Computed values

1. (101) surface of α-cristobalite SiO2 with a single-silanol density of 4.9 nm⁻², surface O atom (bonded to H and Si, and to Fe of the adsorbate; level with the adsorbate-free surface's top heavy atom) beside the adsorbed product of the step O-Fe(C5H5)* + H2O → O-Fe(OH)* + CpH (earlier: FeCp2 binds at O-H and loses Cp as CpH), θ = 0.61 nm⁻²: r2SCAN+rVV10 (remark: the product may have lower forms) bond distance R(O–H) 0.97 Å, bond distance R(O–Si) 1.66 Å, O(surface)-Fe(adsorbate) bond distance 2.21 Å